crystal, case, theory, remark, "log10 rate constant (s⁻¹) at 100 °C for M–H → M′–H transfer over the lowest barrier, q = -1", "log10 rate constant (s⁻¹) at 250 °C for M–H → M′–H transfer over the lowest barrier, q = -1", "log10 rate constant (s⁻¹) at 400 °C for M–H → M′–H transfer over the lowest barrier, q = -1"
interstitial H in a-InGaZnO4 at a reduced density of 5.24 g/cm³, averaged over sites, r2SCAN + transition-state theory, a learned potential made the glass; not checked against measurements; in r2SCAN it would probably ionise first at some sites, 3.8, 6.4, 7.9